orthorhombic Cu₂Ba₄Si₂₁ (Ama2, #40) by r²SCAN → ⟨q_Bader⟩(Ba) 1.32 e, ⟨q_Bader⟩(Cu) -0.34 e, ⟨q_Bader⟩(Si) -0.22 e
trigonal SnNa₂TeO₆ (P3̄1c, #163) by r²SCAN → ⟨q_Bader⟩(Na) 0.89 e, ⟨q_Bader⟩(Sn) 2.54 e, ⟨q_Bader⟩(Te) 3.38 e, ⟨q_Bader⟩(O) -1.28 e
TiPd6Au2 (C2/m) by r²SCAN → ⟨q_Bader⟩(Ti) 1.64 e, ⟨q_Bader⟩(Pd) -0.14 e, ⟨q_Bader⟩(Au) -0.40 e
In3Ga4Sn4 (Amm2) by r²SCAN → ⟨q_Bader⟩(In) 0.14 e, ⟨q_Bader⟩(Ga) -0.09 e, ⟨q_Bader⟩(Sn) -0.02 e
rhombohedral PtNiF₆ (R3̄, #148) by r2SCAN+U → ⟨q_Bader⟩(Ni) 1.55 e, ⟨q_Bader⟩(Pt) 2.07 e, ⟨q_Bader⟩(F) -0.60 e
cubic Ag₁₆Ca₆N (Im3̄m, #229) by r²SCAN → ⟨q_Bader⟩(Ca) 1.41 e, ⟨q_Bader⟩(Ag) -0.40 e, ⟨q_Bader⟩(N) -2.11 e
tetragonal Ga₃AuPt₄La₂ (P4̄m2, #115) by r²SCAN → ⟨q_Bader⟩(La) 1.68 e, ⟨q_Bader⟩(Pt) -1.06 e, ⟨q_Bader⟩(Au) -0.54 e, ⟨q_Bader⟩(Ga) 0.47 e
orthorhombic La₄CBiTe (Cmcm, #63) by r2SCAN+rVV10 → ⟨q_Bader⟩(La) 1.30 e, ⟨q_Bader⟩(C) -1.87 e, ⟨q_Bader⟩(Bi) -1.79 e, ⟨q_Bader⟩(Te) -1.54 e
triclinic ZnCs₂P₂Se₆ (P1̄, #2) by r2SCAN+rVV10 → ⟨q_Bader⟩(Cs) 0.81 e, ⟨q_Bader⟩(Zn) 0.79 e, ⟨q_Bader⟩(P) 0.42 e, ⟨q_Bader⟩(Se) -0.54 e
rhombohedral PdNi₆Ca₃B₂ (R3̄m, #166) by r²SCAN → ⟨q_Bader⟩(Ca) 1.30 e, ⟨q_Bader⟩(Ni) -0.38 e, ⟨q_Bader⟩(Pd) -1.03 e, ⟨q_Bader⟩(B) -0.31 e
hexagonal Ga₂Mg (P6₃/mmc, #194) by r²SCAN → ⟨q_Bader⟩(Mg) 1.58 e, ⟨q_Bader⟩(Ga) -0.79 e
triclinic Mn₄MgCuO₈ (P1, #1) by r2SCAN+U → ⟨q_Bader⟩(Cu) 1.20 e, ⟨q_Bader⟩(Mg) 1.75 e, ⟨q_Bader⟩(Mn) 1.79 e, ⟨q_Bader⟩(O) -1.27 e
Rb2AgAlSb2 (Ibam) by r2SCAN+rVV10 → ⟨q_Bader⟩(Rb) 0.72 e, ⟨q_Bader⟩(Ag) -0.06 e, ⟨q_Bader⟩(Al) 1.65 e, ⟨q_Bader⟩(Sb) -1.52 e
La2As4O9 (P-1) by r²SCAN → ⟨q_Bader⟩(La) 2.26 e, ⟨q_Bader⟩(As) 1.76 e, ⟨q_Bader⟩(O) -1.28 e
orthorhombic Al₂Zn₂Cu₇ (Imm2, #44) by r²SCAN → ⟨q_Bader⟩(Cu) -0.45 e, ⟨q_Bader⟩(Zn) 0.05 e, ⟨q_Bader⟩(Al) 1.51 e
monoclinic Zn₂Cu₂NbTi₂ (C2/m, #12) by r²SCAN → ⟨q_Bader⟩(Ti) 1.13 e, ⟨q_Bader⟩(Nb) 0.28 e, ⟨q_Bader⟩(Cu) -0.73 e, ⟨q_Bader⟩(Zn) -0.54 e
orthorhombic Pd₂CoCs₂S₄ (Fmmm, #69) by r2SCAN+rVV10 → ⟨q_Bader⟩(Cs) 0.80 e, ⟨q_Bader⟩(Co) 0.66 e, ⟨q_Bader⟩(Pd) 0.25 e, ⟨q_Bader⟩(S) -0.69 e
orthorhombic ZnAu₃Sr₂ (Fmmm, #69) by r²SCAN → ⟨q_Bader⟩(Sr) 1.44 e, ⟨q_Bader⟩(Au) -0.97 e, ⟨q_Bader⟩(Zn) 0.02 e
La3Mn2N5 (Immm) by r²SCAN → ⟨q_Bader⟩(La) 1.84 e, ⟨q_Bader⟩(Mn) 1.26 e, ⟨q_Bader⟩(N) -1.61 e
Sn3O4 (Pbam) by r²SCAN → ⟨q_Bader⟩(Sn) 1.75 e, ⟨q_Bader⟩(O) -1.31 e
orthorhombic Ir₆Mg₅Si (Immm, #71) by r²SCAN → ⟨q_Bader⟩(Mg) 1.62 e, ⟨q_Bader⟩(Ir) -1.54 e, ⟨q_Bader⟩(Si) 1.14 e
rhombohedral Lu₆SeO₁₂ (R3̄, #148) by r²SCAN → ⟨q_Bader⟩(Lu) 2.21 e, ⟨q_Bader⟩(Se) 2.81 e, ⟨q_Bader⟩(O) -1.34 e
tetragonal AlIr₂Mg (P4/mmm, #123) by r²SCAN → ⟨q_Bader⟩(Mg) 1.63 e, ⟨q_Bader⟩(Ir) -1.91 e, ⟨q_Bader⟩(Al) 2.19 e
tetragonal AuPdSrSi₂ (I4̄m2, #119) by r²SCAN → ⟨q_Bader⟩(Sr) 1.40 e, ⟨q_Bader⟩(Pd) -0.64 e, ⟨q_Bader⟩(Au) -0.96 e, ⟨q_Bader⟩(Si) 0.10 e